Computed values

[r2SCAN with spin–orbit coupling] SrLa2WO7 in P21/c, holes (remark: The holes are so heavy that they may hop rather than move in bands, which the calculation assumes): S at carrier concentration 1e+18 cm⁻³ and T = 300 K = 711 μV/K, S at carrier concentration 1e+19 cm⁻³ and T = 300 K = 513 μV/K, S at carrier concentration 1e+20 cm⁻³ and T = 300 K = 317 μV/K, S at carrier concentration 1e+21 cm⁻³ and T = 300 K = 140 μV/K
[r2SCAN with spin–orbit coupling] delafossite-type CuNbN2, electrons as charge carriers (remark: The undoped crystal's own electrons and holes change the coefficient by 10 μV/K or more up to 10¹⁸ per cm³ at 600 K and up to 10¹⁹ at 900 K, and the second set's often at heavier doping and lower temperature too. Those values hang on the gap, and on giving electrons and holes the same relaxation time. r2SCAN usually makes a gap too narrow. HSE06 gives these bands a gap of 1.12 eV): S at carrier concentration 1e+18 cm⁻³ and T = 300 K = -482 μV/K, S at carrier concentration 1e+19 cm⁻³ and T = 300 K = -287 μV/K, S at carrier concentration 1e+20 cm⁻³ and T = 300 K = -123 μV/K, S at carrier concentration 1e+21 cm⁻³ and T = 300 K = -49 μV/K
[r2SCAN with spin–orbit coupling] CdSiP2 in I-42d, holes in the valence band: S at carrier concentration 1e+18 cm⁻³ and T = 300 K = 416 μV/K, S at carrier concentration 1e+19 cm⁻³ and T = 300 K = 242 μV/K, S at carrier concentration 1e+20 cm⁻³ and T = 300 K = 154 μV/K, S at carrier concentration 1e+21 cm⁻³ and T = 300 K = 91 μV/K
[r2SCAN with spin–orbit coupling] SrGaNbO5 in C2/c, electrons: S at carrier concentration 1e+18 cm⁻³ and T = 300 K = -527 μV/K, S at carrier concentration 1e+19 cm⁻³ and T = 300 K = -332 μV/K, S at carrier concentration 1e+20 cm⁻³ and T = 300 K = -164 μV/K, S at carrier concentration 1e+21 cm⁻³ and T = 300 K = -85 μV/K